* clean NiSi(010) surface (indexed in Pnma with b as the shortest axis), As atom (bonded to 3 H, and to Ni of the surface) of intact adsorbed AsH3, adsorbed at a surface density of 0.89 × 10¹⁴ per cm²: r2SCAN on r2SCAN+rVV10 geometries (remark: the thin slab distorts; the surface is metastable, as it has a lower form; at best metastable, as a reacted form is lower) ground-state partial charge on As from Bader analysis 0.76 e, final-state Bader charge of As, including the core-hole charge 0.47 e, extra electrons in the adsorbate's Bader volumes with the core hole relative to the ground state (overestimate of charge transfer) 0.65
* elementary step CH2C(CH)N* + * → CH2CN* + CH* on Si-terminated TaSi2(10-12): r2SCAN+rVV10//rev-vdW-DF2 (remark: the same calculation in rev-vdW-DF2 missed its lab check) activation energy (Ea) relative to the adsorbed reactant state 0.75 eV
* a single Ru adatom on Ru(0001) under 1.5% of biaxial compression: r2SCAN+rVV10 (remark: this method missed its lab check on metal adatoms; functionals disagree on its spin) adatom binding energy relative to the free atom (negative = bound) -5.151 eV
* monoclinic hafnia, C_O–C_O center, charge 0, at a 4-fold site of O and a 3-fold site of O, C1 symmetry, local vibrational mode: the only one, mainly a stretch of C-C: r²SCAN (remark: its lab check passed, but had no case like this) ¹²C→¹³C isotope shift of the harmonic frequency with both defect C atoms substituted -52.2 cm^-1
* formation of [Hf(C4H3O6)(OH)(H2O)3] from [Hf(OH)4(H2O)2] and C4H6O6 in aqueous solution with release of 2 H2O, ligand, in any protonation state: L-tartrate: ωB97M-V/SMD//B3LYP-D4 with no outer waters (remark: not checked against measurements, and ωB97M-V/SMD's mean absolute error on binding constants is 8.1 log units) log K value for the reaction at 25 °C 10.8, standard reaction free energy ΔG° at 25 °C -61.6 kJ mol⁻¹
* the reactant complex of the gas-phase addition MoO2(acac)2 + H2O → MoO(acac)2(OH)2, singlet; acac: acetylacetonate: ωB97X-D3(BJ) scissile H–O bond distance 0.97 Å, H-O Mayer bond order (bond broken by the reaction) 0.98, Mo–O separation for the bond created by the reaction 4.04 Å, Mo-O Mayer bond order (bond formed by the reaction) 0.02, H–O separation for the bond created by the reaction 3.04 Å, H-O Mayer bond order (bond formed by the reaction) 0.00
* near-interface trivalent silicon (two Si back bonds, one O back bond), ZrO2/SiO2 bilayer on Si(001), d = 0.6 Å into Si, interface 1: upper Si(001)/SiO2: r²SCAN (remark: one site in one model; shallow levels aren't counted) stable charge state q for EF = EV (Si) 1 e, stable defect charge at the n-type limit of the Si gap (EF = E_CBM) 0.00 e
* reaction Al(C2H5)3* → Al(C2H5)2* + C2H5* on Al-terminated RuAl(100) precovered with 1.9 tmm per nm², 1.07 nm² cell, tmm: trimethylenemethane: RPBE//rev-vdW-DF2 (remark: the barrier may be too high, as the path starts above the reactants' lowest state) ETS − E(gas-phase reactant) 1.35 eV, transition-state destabilization relative to the clean surface, both energies referenced to the gas (positive = less stable) 0.95 eV